ordered WS1.5Te0.5 (Pmn21) was studied in PBE+D3(BJ), where its hole effective mass (harmonic mean over directions) equals 0.825 m_e, its arithmetic mean of the Voigt and Reuss shear moduli equals 45.47 GPa, its polycrystalline Young's modulus (Hill) equals 108.6 GPa and its ν_VRH equals 0.194.
BiMgNa (P4/nmm) was studied in r²SCAN, where its θ_D from the mean sound velocity equals 192.4 K.
Within DFT-LDA, monoclinic Cr3Se4 (+2% uniaxial strain along [010]) is found to have a theoretical E_gap of 0.00 eV.
Sr2NbZrO6 (P4/mmm) was studied in DFT-LDA, where its electronic DOS in a window of about ±0.2 eV centered on the Fermi energy equals 0.200 states/eV per atom.
NaLaHf2O6 (I-42m) (+2% uniaxial strain along [001], other dimensions held) was studied in GGA-PBEsol (remark: doubtful), where its effective mass of electrons equals 1.56 m_e.
Within GGA-PBE, Mn2AlB2 MAB phase (Cmmm) (-1.6% uniaxial strain along [100]) is found to have a distance from boron to the furthest atom in its first coordination sphere of 1.736 Å and an average Poisson strain of 0.630 %.
Pb2ZrBa3O9 (P4/mmm) was studied in r2SCAN+rVV10 (remark: doubtful: it includes the strain energy of another functional's geometry), where its formation energy equals -2.59 eV per atom.
auricupride (Cu3Au) (+0.8% biaxial strain in the (001) plane) was studied in PET-OMat-S (machine-learned potential), where its strain energy per atom equals 0.584 meV/atom and its mean biaxial stress (tension positive) equals 0.860 GPa.
ordered AlAs0.5Sb0.5 (Cm) (Cm order with 61% unlike pairs) was studied in GGA-PBE, where its a-axis length equals 21.93 Å, its unit-cell parameter b equals 4.228 Å, its lattice constant c equals 7.322 Å, its crystal density equals 3.902 g/cm3, its average distance from each atom to its closest neighbor equals 2.541 Å and its interaxial angle β in the conventional cell equals 109.5 deg.
InCuO2 (P4mm) (on the lattice of CuGaO2) was studied in DFT-LDA, where its electronic DOS in a window of about ±0.2 eV centered on the Fermi energy equals 0.327 states/eV per atom and its average electron speed at the Fermi level equals 5.290 10⁵ m/s.
Within GGA-PBE, GaFe2InO6 (P-3m1) (-1.5% biaxial strain in the (10-10) plane) is found to have a magnetic moment per atom of 0.53 Bohr magnetons per atom.
zinc-blende GaP (F-43m) (-2% uniaxial strain along [110]) was studied in PET-OMat-S (machine-learned potential), where its strain energy per atom equals 3.565 meV/atom and its applied uniaxial stress (σ > 0 for tension) equals -2.724 GPa.
A sheet of GaS was studied in HSE06@PBE, where its theoretical direct band gap equals 3.420 eV.
Within GGA-PBEsol, TaBaO3 (Pm-3m) is found to have an electronic DOS in a window of about ±0.2 eV centered on the Fermi energy of 0.223 states/eV per atom.
Within HSE06@PBE, Ga2In4P3As3 (Cm) (-0.5% biaxial strain in the (001) plane) is found to have a theoretical E_gap of 1.00 eV.
Within SCAN, W2Ti2Si3Ge (Pmm2) (+1% biaxial strain in the (010) plane) is found to have an electronic DOS in a window of about ±0.2 eV centered on the Fermi energy of 0.384 states/eV per atom.
Zn2Li (P6/mmm) was studied in revPBE, where its electronic DOS in a window of about ±0.2 eV centered on the Fermi energy equals 0.275 states/eV per atom, its average electron speed at the Fermi level equals 9.817 10⁵ m/s, its arithmetic mean of the Voigt and Reuss shear moduli equals 29.85 GPa, its polycrystalline Young's modulus (Hill) equals 74.71 GPa, its elastic constant C11 equals 124.7 GPa and its elastic constant C12 equals 28.80 GPa.
ordered MoS1.5Se0.5 (P3m1) (+3% uniaxial strain along [1-100], other dimensions held) was studied in PBE+D3(BJ), where its average distance from each atom to its closest neighbor equals 2.426 Å, its minimum first-shell coordination distance d_min of S equals 2.402 Å and its distance from sulfur to the furthest atom in its first coordination sphere equals 2.433 Å.
LaBi2FeO6 (R3) was studied in GGA-PBEsol, where its theoretical E_gap equals 1.00 eV.
SnZnN2 (R3m) was studied in PET-OMAD-S (machine-learned potential), where its cell volume per atom equals 13.5 Å3/atom.
Within SevenNet-0 (machine-learned potential), Ti2Si3C3Sn2 (R3m) is found to have a formation energy of 0.26 eV per atom.
Within GGA-PBE, Ge2Y2Te5 (P-3m1) is found to have a hole effective mass (harmonic mean over directions) of 1.032 m_e.
Ga5InN6 (P3m1) was studied in DFT-LDA, where its effective mass of electrons equals 0.13 m_e.
BeCdSeTe (Pmm2) was studied in PBE0@PBE, where its theoretical E_gap equals 2.55 eV.